Compound; Space group; Case; Functional; Result
PtNi2Pb4; R-3m; -; SevenNet-l3i5 (machine-learned potential); volume 22.2 Å³ per atom
C34H26; No. 2; at a pressure of 1.5 GPa; rVV10; lowest optical phonon at the zone centre (negative if imaginary) 68.91 cm⁻¹
Co2Al3; I4/mmm; at 3 GPa; DFT (PBEsol); volume 11.9 Å³ per atom
NaKRbSb; No. 186; -; HSEsol; "theoretical smallest direct gap 0.830 eV; median energy of the optical transitions 3.297 eV"
AuBa2O2Br; No. 166; -; DFT (PBEsol); mean electron mass 0.65 electron masses
Eu2ZnH6; P-3m1; -; WC; net moment 1.55 μB per atom
Sc2Si4O11; P-1; -; DSH; theoretical band gap 8.43 eV
PtPd5Co6Fe4; No. 2; -; r²SCAN-L; "density of states within about 0.4 eV of the Fermi level 0.949 states/eV per atom; spin polarisation near the Fermi level -69.55 %; largest spin moment on one atom 2.858 μB"